DFT results

Q: What does ωB97X-D3(BJ) give for gaseous GeMe3(O2CH)⁺ (doublet, cation of: (formato)trimethylgermane)?
A: The smallest angle between Ge–C and Ge–O bonds at the same Ge atom is 81 °, the largest C–Ge–O bond angle is 147 ° and the θ_O-Ge-O is 66 °.